* B_Ni in a-Ni$_{55}$W$_{45}$, mean across local environments, one per site: r²SCAN (remark: not checked against measurements; a learned potential made the glass; only 2 sites gave a value; sites were chosen for an easy hop of the host's atom) barrier to hop into a neighbouring Ni vacancy 0.70 eV
* bilayer of BiTeI (Te-Bi-I from the bottom) in AbC BaC stacking, registry given bottom first, anions in caps: optB86b-vdW (remark: not checked against measurements) valence band maximum relative to the vacuum above -6.017 eV, conduction band minimum relative to the vacuum above -4.805 eV
* gaseous Cu(acac)(NMe3), name: (acetylacetonato)(trimethylamine)copper: B2GP-PLYP-D3(BJ)//ωB97X-D3(BJ) (remark: not checked against measurements; the double hybrid and the other functionals disagree) vertical ionization energy 7.49 eV, adiabatic ionization energy 6.97 eV
* scission of the In-O linkage in In(OH)$_{2}$(H$_{2}$O)-OGa(OH)$_{2}$(H$_{2}$O), a cluster model for an oxide containing In, Ga, Zn or Sn such as IGZO or ITO, by HCl in water, via initial addition of the incoming ligand to the metal, 1 M etchant as a preformed complex, 3 added explicit waters: r2SCAN-D4/SMD//B3LYP-D4 (remark: this method missed its lab check; includes the metal's uptake of water; the metal may hold too few waters; forms with a further bridge, which can be much lower, were left out) Gibbs energy of the first transition state relative to the separated reactants (In-Cl forms, 25 °C) -69.5 kJ/mol, Gibbs energy of the product complex relative to the separated reactants (25 °C) -94.8 kJ/mol